First-principles data

1. FeAsS (space group P2_1/c), (010) face, 8.4-Å-thick slab: DFT-PBE (remark: doubtful) WF 4.73 eV
2. NiPt (space group P-6m2), (11-20) face, 5.4-Å-thick slab: vdW-DF-cx WF 5.05 eV
3. Sn2SiC (space group R3m), (11-20) face, 5.8-Å-thick slab: DFT-PBE WF 4.42 eV
4. PtCuAl2 (space group P2_1), (100) face, 4.7-Å-thick slab: DFT-PBEsol WF 4.58 eV